Computed values

crystal	symmetry	system	method	calculated band gap [eV]	lab value
silica	Ima2	+1.6% (001) biaxial strain, out-of-plane dimension fixed	GLLB-SC	10.29	unstrained SiO2 (phase not stated): band gap = 9.0 eV (300 K)